First-principles data

LDA (VWN) predicts that mercury(I) bromide (HgBr) in I4/mmm, no. 139 (under +3.38% shear between [110] and [001]) has a calculated smallest direct gap of 2.421 eV.

GGA-PBE predicts that Zn3CdMg2O6 in P3m1, no. 156 (+3% (0001) biaxial strain, out-of-plane dimension fixed) has a calculated smallest direct gap of 0.581 eV.